La3PtTe2 [I4/mmm], (100) surface, 8.9 Å film by r²SCAN → electron work function 2.99 eV
inverse Heusler Mn2RuSn [F-43m], Ga substituting for Sn, 1 in 8 by r²SCAN (remark: doubtful: the run may have ended in a false, metastable or unconverged electronic or spin state) → electronic density of states near the Fermi level (within about 0.4 eV) 0.373 states/eV per atom, spin polarization near E_F 28.08 %, net spin magnetisation per cell 63.05 μB, largest atomic spin magnetic moment 3.977 μB
PbGeP2O8 [C2/c], Pb_{P}⁰, vs. pure elements, 48 atoms/cell by MACE-MPA-0 (machine-learned potential) → ΔE_f 7.94 eV
Pd7Te [Fm-3m], V_{Te}⁰, 32-atom supercell by SG4 → electronic density of states near the Fermi level (within about 0.4 eV) 1.281 states/eV per atom
Zr2TiNi4Si4 [Imm2] by PBEsol → theoretical band-gap energy 0.00 eV
FeCo5 [P4/mmm], (110) surface, 6.9 Å film by rev-vdW-DF2 (remark: doubtful: it includes the strain energy of another functional's geometry) → surface formation energy 2.86 J/m²
B20 NiSi [P213], Rh substituting for Ni, 1 in 16 by HSE06 → electronic density of states near the Fermi level (within about 0.4 eV) 0.235 states/eV per atom
Pt5PdCo6 [Immm] by PBEsol → theoretical band-gap energy 0.00 eV